First-principles data

Compound, System, Functional, Remark, "Activation energy E_a, referenced to the adsorbed state [eV]", Transition-state energy relative to the separated reactants [eV], Reverse barrier [eV], "Maximum energy climb along the reaction path, from any state to a later one [eV]"
"a-SiO₂, 1.4 free OH per square nanometre", "ligand transfer O* + NbCl5 → O-NbCl4* + Cl*, which hands Cl to a top Si atom (originally bonded to 4 O), A = 1.45 nm² per surface cell", ωB97M-V//r2SCAN+rVV10, "not checked against measurements; a higher saddle may lie on the way; a lower path may exist; one patch of a glass that a learned potential made; the site is in a strained three-membered ring; the surface is metastable, as it has a lower form", 0.88, -0.15, 1.68, 0.88